First-principles data

Compound, Symmetry, Method, V/N [A^3/atom]
rhombohedral LiNO3, "R-3c, no. 167", "PET-OMATPES (a learned potential that was trained on r²SCAN), at its own relaxed structure and not DFT's", 9.3